gaseous Cu(acac)(CNMe), name: (acetylacetonato)(methyl isocyanide)copper
functional: ωB97X-D3(BJ)
net Hirshfeld charge on the Cu atom: 0.36 e
total Hirshfeld charge of the acac fragment: -0.47 e
Hirshfeld charge on the methyl isocyanide ligand: 0.11 e

gaseous Cu(NEt2)⁻, doublet, anion of: (diethylamido)copper
functional: ωB97X-D3(BJ)
net Hirshfeld charge on the Cu atom: -0.32 e
Hirshfeld partial charge on the diethylamino group: -0.68 e
spin population (Hirshfeld) of the copper atom: 0.88
Hirshfeld spin on the diethylamide ligand: 0.12

gaseous CuCp(NCMe), name: (acetonitrile)(cyclopentadienyl)copper
functional: ωB97X-D3(BJ)
net Hirshfeld charge on the Cu atom: 0.35 e
Hirshfeld charge of the cyclopentadienyl ligand: -0.46 e
Hirshfeld charge on the acetonitrile ligand: 0.11 e

gaseous Cu(CO)3⁻, singlet, anion of: tricarbonylcopper
functional: ωB97X-D3(BJ)
net Hirshfeld charge on the Cu atom: 0.09 e
Hirshfeld fragment charge of each CO ligand: -0.36 e